Simulation summary

m-HfO2, tantalum dopant on a hafnium site complexed with a magnesium dopant on a hafnium site, charge 0, spin 1/2, about C1 symmetry, nucleus: Hf with 7 O at 2.04 to 2.23 Å, 2.23 Å from the atom with the most spin; DD-PBE0 on HSE06 geometries (remark: this charge is never the stable one; the isotropic part lacks core polarization); isotropic hyperfine coupling constant of ¹⁷⁷Hf -15.1 MHz; dipolar ¹⁷⁷Hf hyperfine coupling constant T (A∥ = a_iso + 2T) -0.70 MHz